{"formula": "In₇PAs₆", "sg": "R3, #146", "case": "-1.5% biaxial strain in the (11-20) plane", "xc": "PBEsol", "calculated E_gap [eV]": 0.0}
{"formula": "t-ZrO₂", "case": "-3% biaxial strain in the (001) plane", "xc": "PBEsol", "calculated E_gap [eV]": 4.2, "observed": "unstrained ZrO2 (tetragonal, P42/nmc): band gap 5.8 eV"}
{"formula": "InAl2N3", "sg": "Cmc21", "xc": "B3LYP", "calculated E_gap [eV]": 3.8}
{"formula": "NbWTi₂O₈", "sg": "Cm, #8", "xc": "PBEsol", "calculated E_gap [eV]": 0.0}
{"formula": "Ce₂ZrO₆", "sg": "P-3m1, #164", "case": "+1.6% biaxial strain in the (0001) plane, other dimensions held", "xc": "HSE06", "calculated E_gap [eV]": 3.2}
{"formula": "Li₂TeO₃", "sg": "Cc, #9", "case": "-0.5% biaxial strain in the (100) plane", "xc": "PBE0@PBE", "calculated E_gap [eV]": 4.6}
{"formula": "ordered Ge₀.₄Si₀.₆", "sg": "Cm, #8", "case": "at 3 GPa", "xc": "HSE06", "calculated E_gap [eV]": 1.1}
{"formula": "InGa2Al3N6", "sg": "Cm", "case": "+2.4% biaxial strain in the (010) plane, other dimensions held", "xc": "PBE+D3", "calculated E_gap [eV]": 1.6}
{"formula": "Ga₃P₂N", "case": "two-dimensional structure", "xc": "PBE", "calculated E_gap [eV]": 0.8}
{"formula": "SrPd₂Sb₂", "sg": "P4/nmm, #129", "case": "on the lattice of LaPd2Sb2", "xc": "LAK", "calculated E_gap [eV]": 0.0, "observed": "unstrained SrPd2Sb2 (CaBe2Ge2 type, P4/nmm): band gap 0 eV (a metal, no gap)"}
{"formula": "TiAlRu₂", "sg": "P4/mmm, #123", "xc": "revPBE", "calculated E_gap [eV]": 0.0}
{"formula": "InTeI", "case": "sheet, +3% uniaxial strain along a shortest lattice vector", "xc": "HSE06@PBE", "calculated E_gap [eV]": 2.6}
{"formula": "B3 AlSb", "xc": "GW (G0W0@PBE)", "calculated E_gap [eV]": 1.7, "observed": "band gap 1.58 eV (zincblende, 300 K)"}
{"formula": "B1 MgO", "case": "at 5 GPa", "xc": "GW (G0W0@PBE)", "calculated E_gap [eV]": 7.5, "observed": "MgO (rock-salt, Fm-3m) at ambient pressure: band gap 7.8 eV (approximate)"}
{"formula": "Sn₂GeSeTe₂", "sg": "P-3m1, #164", "case": "-0.5% biaxial strain in the (10-10) plane", "xc": "PBE", "calculated E_gap [eV]": 0.0}
{"formula": "ReB₄", "sg": "Immm, #71", "case": "+0.75% biaxial strain in the (010) plane", "xc": "LDA", "calculated E_gap [eV]": 0.0}
{"formula": "HfSnSe₄", "case": "two-dimensional structure, -0.5% biaxial strain in its plane", "xc": "HSEsol", "remark": "doubtful: the step to a band edge, which was taken from another method's bands, may not hold here", "calculated E_gap [eV]": 0.0}
{"formula": "InAl₂Bi₃", "sg": "P3m1, #156", "xc": "r²SCAN", "calculated E_gap [eV]": 0.0}
{"formula": "zinc-blende InP", "case": "+2% biaxial strain in the (001) plane, other dimensions held", "xc": "PBE", "calculated E_gap [eV]": 0.4, "observed": "unstrained InP (cubic (-43m), F-43m): band gap 1.35 eV"}
{"formula": "ScV₂N₂Cl", "sg": "P-6m2, #187", "xc": "SCAN", "calculated E_gap [eV]": 0.0}
{"formula": "Ba₄GaTaO₈", "sg": "C2/m, #12", "case": "+1.2% uniaxial strain along [100]", "xc": "HSE06@PBE", "calculated E_gap [eV]": 5.0}
{"formula": "SrCaO2", "sg": "P-6m2", "xc": "r²SCAN+D3(BJ)", "calculated E_gap [eV]": 3.6}
{"formula": "Ru3Rh", "sg": "P-6m2", "case": "-1.5% biaxial strain in the (0001) plane, other dimensions held", "xc": "PBEsol", "calculated E_gap [eV]": 0.0}
{"formula": "B1 BaO", "case": "at 4 GPa", "xc": "GW (G0W0@PBE)", "calculated E_gap [eV]": 3.1, "observed": "BaO (Fm-3m) at ambient pressure: band gap 4.2 eV (single crystal)"}